First-principles data

tetragonal SrTiO₃ in I4/mcm, Rh at the Ti position (RhTi), charge +1, spin 1, about C1 symmetry, nucleus: Sr with 12 O at 2.66 to 2.86 Å, 3.38 Å from the atom with the most spin by r²SCAN on HSE06 geometries (remark: some of the distortion may be the host's own; the isotropic part lacks core polarization) => isotropic ⁸⁷Sr hyperfine coupling a -1.33 MHz, axial ⁸⁷Sr hyperfine coupling b (A∥ = a + 2b) -0.26 MHz